{"formula": "intermetallic VPd", "case": "(001) slab, about 12 Å thick, with Ag for the outermost Pd", "xc": "LDA", "work function [eV]": 4.7}